At the a collision-limit estimate on ωB97M-V//PBE0-D3(BJ) level, the gas-phase reaction InMe2(NMe2) → InMe2 + NMe2 (remark: not checked against measurements) shows an upper bound on log10(k∞/s⁻¹) at 200 °C of -9.4, an upper bound on log10(k∞/s⁻¹) at 300 °C of -4.3 and an upper bound on log10(k∞/s⁻¹) at 400 °C of -0.7.

At the a collision-limit estimate on CCSD(T)//PBE0-D3(BJ) level, the gas-phase reaction Zn(SiMe3)2 → Zn(SiMe3) + SiMe3 (remark: not checked against measurements) shows an upper bound on log10(k∞/s⁻¹) at 200 °C of -11.0, an upper bound on log10(k∞/s⁻¹) at 300 °C of -5.7 and an upper bound on log10(k∞/s⁻¹) at 400 °C of -2.0.

At the a collision-limit estimate on PBE0-D3(BJ) level, the gas-phase reaction [Hf(OiPr)4]2 → 2 Hf(OiPr)4 (remark: not checked against measurements; at the collision or kT/h limit) shows an upper bound on log10(k∞/s⁻¹) at 400 °C of 13.1.

At the a collision-limit estimate on r2SCAN-D4//PBE0-D3(BJ) level, the gas-phase reaction AlEt3(thf) → AlEt3 + THF (thf: tetrahydrofuran) (remark: not checked against measurements) shows an upper bound on log10(k∞/s⁻¹) at 200 °C of 8.2, an upper bound on log10(k∞/s⁻¹) at 300 °C of 10.1 and an upper bound on log10(k∞/s⁻¹) at 400 °C of 11.3.

According to a collision-limit estimate on CCSD(T)//PBE0-D3(BJ), the gas-phase reaction SbMe2(SiMe3) → SbMe2 + SiMe3 (remark: not checked against measurements) has an upper bound on log10(k∞/s⁻¹) at 200 °C of -9.4, an upper bound on log10(k∞/s⁻¹) at 300 °C of -4.5 and an upper bound on log10(k∞/s⁻¹) at 400 °C of -1.1.

At the a collision-limit estimate on ωB97M(2)//PBE0-D3(BJ) level, the gas-phase reaction AlMe2(Me-amd) → AlMe2 + Me-amd (Me-amd: N,N'-dimethylacetamidinato) (remark: not checked against measurements) shows an upper bound on log10(k∞/s⁻¹) at 200 °C of -36.0, an upper bound on log10(k∞/s⁻¹) at 300 °C of -26.3 and an upper bound on log10(k∞/s⁻¹) at 400 °C of -19.4.

According to a collision-limit estimate on r2SCAN-D4//PBE0-D3(BJ), the gas-phase reaction W(O)Et4 → W(O)Et3 + Et (remark: not checked against measurements) has an upper bound on log10(k∞/s⁻¹) at 200 °C of 3.3, an upper bound on log10(k∞/s⁻¹) at 300 °C of 6.4 and an upper bound on log10(k∞/s⁻¹) at 400 °C of 8.6.

According to a collision-limit estimate on r2SCAN-D4//PBE0-D3(BJ), the gas-phase reaction SnMe(NH2)3 → SnMe(NH2)2 + NH2 (remark: not checked against measurements) has an upper bound on log10(k∞/s⁻¹) at 200 °C of -12.3, an upper bound on log10(k∞/s⁻¹) at 300 °C of -6.9 and an upper bound on log10(k∞/s⁻¹) at 400 °C of -3.2.

At the a collision-limit estimate on CCSD(T)//PBE0-D3(BJ) level, the gas-phase reaction Ni(CO)3(CNMe) → Ni(CO)2(CNMe) + CO (CNMe: methyl isocyanide) (remark: not checked against measurements) shows an upper bound on log10(k∞/s⁻¹) at 200 °C of 4.5, an upper bound on log10(k∞/s⁻¹) at 300 °C of 6.9 and an upper bound on log10(k∞/s⁻¹) at 400 °C of 8.6.

At the a collision-limit estimate on ωB97M(2)//PBE0-D3(BJ) level, the gas-phase reaction MgCp(OMe) → MgCp + OMe (remark: not checked against measurements) shows an upper bound on log10(k∞/s⁻¹) at 200 °C of -24.1, an upper bound on log10(k∞/s⁻¹) at 300 °C of -16.6 and an upper bound on log10(k∞/s⁻¹) at 400 °C of -11.4.

According to a collision-limit estimate on PBE0-D3(BJ), the gas-phase reaction GeCl3(Me-amd) → GeCl3 + Me-amd (Me-amd: N,N'-dimethylacetamidinato) (remark: not checked against measurements) has an upper bound on log10(k∞/s⁻¹) at 200 °C of -14.2, an upper bound on log10(k∞/s⁻¹) at 300 °C of -8.2 and an upper bound on log10(k∞/s⁻¹) at 400 °C of -4.0.

According to a collision-limit estimate on r2SCAN-D4//PBE0-D3(BJ), the gas-phase reaction InMe(NMe2)2 → InMe(NMe2) + NMe2 (remark: not checked against measurements) has an upper bound on log10(k∞/s⁻¹) at 200 °C of -3.9, an upper bound on log10(k∞/s⁻¹) at 300 °C of 0.1 and an upper bound on log10(k∞/s⁻¹) at 400 °C of 3.0.

According to a collision-limit estimate on ωB97M(2)//PBE0-D3(BJ), the gas-phase reaction Mo(CO)5(PF3) → Mo(CO)4(PF3) + CO (remark: not checked against measurements) has an upper bound on log10(k∞/s⁻¹) at 200 °C of -1.4, an upper bound on log10(k∞/s⁻¹) at 300 °C of 1.9 and an upper bound on log10(k∞/s⁻¹) at 400 °C of 4.2.

According to a collision-limit estimate on CCSD(T)//PBE0-D3(BJ), the gas-phase reaction Zr(NMe2)2(OiPr)2 → Zr(NMe2)(OiPr)2 + NMe2 (remark: not checked against measurements) has an upper bound on log10(k∞/s⁻¹) at 200 °C of -20.1, an upper bound on log10(k∞/s⁻¹) at 300 °C of -13.1 and an upper bound on log10(k∞/s⁻¹) at 400 °C of -8.2.

At the a collision-limit estimate on ωB97M(2)//PBE0-D3(BJ) level, the gas-phase reaction Pd(allyl)(hfac) → Pd(hfac) + allyl (hfac: hexafluoroacetylacetonato) (remark: not checked against measurements) shows an upper bound on log10(k∞/s⁻¹) at 200 °C of -14.8, an upper bound on log10(k∞/s⁻¹) at 300 °C of -8.7 and an upper bound on log10(k∞/s⁻¹) at 400 °C of -4.4.

At the a collision-limit estimate on ωB97M(2)//PBE0-D3(BJ) level, the gas-phase reaction W(tBu)F5 → WF5 + tBu (remark: not checked against measurements) shows an upper bound on log10(k∞/s⁻¹) at 200 °C of 0.9, an upper bound on log10(k∞/s⁻¹) at 300 °C of 4.4 and an upper bound on log10(k∞/s⁻¹) at 400 °C of 6.8.

At the a collision-limit estimate on r2SCAN-D4//PBE0-D3(BJ) level, the gas-phase reaction AlMe(NH2)2 → Al(NH2)2 + Me (remark: not checked against measurements) shows an upper bound on log10(k∞/s⁻¹) at 200 °C of -18.2, an upper bound on log10(k∞/s⁻¹) at 300 °C of -11.8 and an upper bound on log10(k∞/s⁻¹) at 400 °C of -7.4.

At the a collision-limit estimate on ωB97M(2)//PBE0-D3(BJ) level, the gas-phase reaction Hf(OMe)3(OiPr) → Hf(OMe)2(OiPr) + OMe (remark: not checked against measurements) shows an upper bound on log10(k∞/s⁻¹) at 200 °C of -33.6, an upper bound on log10(k∞/s⁻¹) at 300 °C of -24.2 and an upper bound on log10(k∞/s⁻¹) at 400 °C of -17.5.

According to a collision-limit estimate on r2SCAN-D4//PBE0-D3(BJ), the gas-phase reaction Zr(CH2Ph)(NMe2)3 → Zr(NMe2)3 + CH2Ph (remark: not checked against measurements) has an upper bound on log10(k∞/s⁻¹) at 200 °C of -8.3, an upper bound on log10(k∞/s⁻¹) at 300 °C of -3.3 and an upper bound on log10(k∞/s⁻¹) at 400 °C of 0.2.

According to a collision-limit estimate on PBE0-D3(BJ), the gas-phase reaction Ti(OiPr)4 → Ti(OiPr)3 + OiPr (remark: not checked against measurements) has an upper bound on log10(k∞/s⁻¹) at 200 °C of -20.9, an upper bound on log10(k∞/s⁻¹) at 300 °C of -13.4 and an upper bound on log10(k∞/s⁻¹) at 400 °C of -8.0.

According to a collision-limit estimate on CCSD(T)//PBE0-D3(BJ), the gas-phase reaction GaBr3(thf) → GaBr3 + THF (thf: tetrahydrofuran) (remark: not checked against measurements) has an upper bound on log10(k∞/s⁻¹) at 200 °C of 5.8, an upper bound on log10(k∞/s⁻¹) at 300 °C of 8.0 and an upper bound on log10(k∞/s⁻¹) at 400 °C of 9.6.

At the a collision-limit estimate on PBE0-D3(BJ) level, the gas-phase reaction MoCl5(NH2Me) → MoCl5 + MeNH2 (remark: not checked against measurements) shows an upper bound on log10(k∞/s⁻¹) at 200 °C of 5.6, an upper bound on log10(k∞/s⁻¹) at 300 °C of 7.8 and an upper bound on log10(k∞/s⁻¹) at 400 °C of 9.4.

At the a collision-limit estimate on ωB97M(2)//PBE0-D3(BJ) level, the gas-phase reaction HfCl3(OEt) → HfCl2(OEt) + Cl (remark: not checked against measurements) shows an upper bound on log10(k∞/s⁻¹) at 200 °C of -38.6, an upper bound on log10(k∞/s⁻¹) at 300 °C of -28.8 and an upper bound on log10(k∞/s⁻¹) at 400 °C of -22.0.

According to a collision-limit estimate on PBE0-D3(BJ), the gas-phase reaction ZrCl2(OH)2 → ZrCl(OH)2 + Cl (remark: not checked against measurements) has an upper bound on log10(k∞/s⁻¹) at 200 °C of -37.0, an upper bound on log10(k∞/s⁻¹) at 300 °C of -27.7 and an upper bound on log10(k∞/s⁻¹) at 400 °C of -21.2.